DFT (LDA) run on ZrTiN2Cl2 [P2/m], sheet, 1 monolayer (remark: doubtful: it includes the strain energy of another functional's geometry) finished: cleavage energy = 0.20 J/m²
DFT-PBEsol run on HfZrGeTiO8 [I-4], Bi_Hf defect, 1/4 substitution (remark: doubtful) finished: ΔE_sub = 8.20 eV
DFT (LDA) run on Sc2OSSe [P63mc], Ca substituting for Sc (3-fold site), 8.33% Ca finished: theoretical maximum gap around the Fermi energy = 0.321 eV, theoretical highest occupied to lowest unoccupied eigenvalue gap = 0.000 eV
hybrid DFT (HSE06) run on ZnNi2O4 [Fd-3m] finished: maximum site-projected spin moment = 1.143 Bohr magnetons
PBE+D3(BJ) run on SnSiO4 [I41/amd], (110) surface, 7.0 Å film finished: theoretical minimum direct energy gap = 1.682 eV
DFT-PBEsol run on Sn2GeSi5C4 [Pm] finished: V/N = 15.2 Å^3/atom
DFT (r2SCAN) run on Ni-Cu compound Ni2Cu5 [C2/m], (100) face, 12.3 Å slab finished: D(E) averaged from about 0.2 eV below to about 0.2 eV above EF = 0.571 states/eV per atom
DFT-PBE run on Al3GaBAs5 [R3m] finished: V/N = 22.0 Å^3/atom